Calculated properties

With r2SCAN+rVV10 shifted to the HSE06 gap, we obtain for Rb2KCl3 in Immm a n(0) of 1.54, a high-frequency dielectric constant of 2.38, an index of refraction n for 589 nm light of 1.56, a birefringence in the long-wavelength limit of 0.000, a refractive-index anisotropy at 589 nm of 0.000 and a V-number of 51. Calculations on WMoCr in I4mm with r²SCAN yield a cell volume per atom of 14.4 A^3/atom. With r²SCAN, we obtain for La₃Mg₇Cu₄ in C2/m a ρλ figure of merit along the worst transport axis of 29.0 ×10⁻¹⁶ Ω m². With r2SCAN+rVV10, we obtain for BaInBrCl₂ in P2₁/m a hole mass 2° off the bc-plane normal of 1.4 m₀, a hole mass along the b-axis of 5.8 m₀ and a m* of holes at 2° from the c-axis of 7.9 m₀.